Calculated properties

Task: estimate the HSE06 result for a Zn dopant on an Al site complexed with a vacancy on the O sublattice (ZnAl–VO) in alpha-Al2O3 (charge 0, spin 1/2, about C1 symmetry, nucleus: O with 4 Al at 1.88 to 1.96 Å, 3.04 Å from the atom with the most spin).
Answer: principal component of A(¹⁷O) with the smallest absolute value -18.9 MHz, ¹⁷O principal hyperfine coupling constant (middle by magnitude) -19.0 MHz, ¹⁷O A-tensor eigenvalue of largest magnitude -33.5 MHz and core contribution to the ¹⁷O Fermi contact term 3.44 MHz

Task: estimate the HSE06 result for a Nb dopant on a Hf site complexed with a H interstitial (Nb(Hf)–H(i)) in monoclinic HfO2 in P21/c (charge +1, spin 1/2, about C1 symmetry, nucleus: O with 1 Nb at 2.09 Å and 3 Hf at 2.15 to 2.25 Å, 2.09 Å from the atom with the most spin).
Answer: principal component of A(¹⁷O) with the smallest absolute value 5.10 MHz, ¹⁷O principal hyperfine coupling constant (middle by magnitude) 6.78 MHz, ¹⁷O A-tensor eigenvalue of largest magnitude -13.5 MHz and core contribution to the ¹⁷O Fermi contact term 3.47 MHz